Simulation summary

* Rh(EtCp)(cod) adsorbed on Rh(111), cod: 1,5-cyclooctadiene: rev-vdW-DF2 shortest bond from adsorbate C to surface Rh 2.23 Å, longest C-C bond length within the adsorbate 1.54 Å, longest Rh-C bond length within the adsorbate 2.37 Å